Calculated properties

Within SCAN, AlGa4NP4 (Cm) (remark: doubtful: it includes the strain energy of another functional's geometry) is found to have an energy of mixing from Ga5NP4 and Al5NP4 in the Imm2 structure of -12.66 meV/atom.